First-principles data

Zn at the Σ7 (0001) twist grain boundary in hcp Ru, most stable site, one solute atom per 1.33 nm² | r²SCAN | minimum Zn-Ru distance from the solute: 2.58 Å | Q_Bader(Zn solute): 0.30 e | V_Voronoi of the Zn solute: 14.4 Å3